Computed values

Crystal  Case  Theory  Remark  Result
the reaction Si2H6* → 2 SiH3* on Si-terminated tetragonal WSi2(112) precovered with 8.0 Cl per nm²  1.24 nm² cell  r2SCAN+rVV10//rev-vdW-DF2  the same calculation in rev-vdW-DF2 missed its lab check on clean surfaces' barriers; the surface itself rearranges; the layer has a lower arrangement that the search missed; may include a further rebuilding of the surface; no saddle, and the path may rise further  barrier along the proposed path, relative to the adsorbed reactant 2.92 eV; energy of the highest point on the proposed reaction path with respect to the isolated adsorbed products 3.21 eV
reaction H2* → 2 H* on Ru(10-15) precovered with 3.0 tmm per nm²  1.35 nm² cell, tmm: trimethylenemethane  r2SCAN+rVV10//rev-vdW-DF2  the same calculation in rev-vdW-DF2 missed its lab check on clean surfaces' barriers; the search may have missed a lower arrangement of the layer; no saddle was found on the path  barrier along the proposed path, relative to the adsorbed reactant 0.04 eV; energy of the highest point on the proposed reaction path with respect to the isolated adsorbed products 0.68 eV; top of the proposed energy profile, with the gas-phase reactant as the zero of energy -0.39 eV; highest energy along the proposed pathway minus the clean-surface value, both relative to the gas phase 0.30 eV